Calculated properties

We ran r2SCAN+rVV10 on Bi₂O₃ (bismuth(III) oxide) in P-42₁c and found that its ΔEf is -1.33 eV atom⁻¹. As measured, Bi2O3 (P21/c) has a formation enthalpy of -573.9 kJ/mol.
When KLaTe2 in R-3m is calculated with r2SCAN+rVV10, the volumetric mass density is 4.69 g cm⁻³, the signed distance to the hull of all other phases (positive above) is -90 meV atom⁻¹ and the E_coh is 4.28 eV atom⁻¹.